[DFT (PBEsol)] hexagonal As1 Au1 Ca1 [P6_3mc]: frequency of the lowest Γ-point optical mode (negative values denote imaginary frequencies) = 54.05 cm-1
[DFT (r2SCAN)] tetragonal Ba1 N2 Ti1 [P4/nmm]: frequency of the lowest Γ-point optical mode (negative values denote imaginary frequencies) = 80.89 cm-1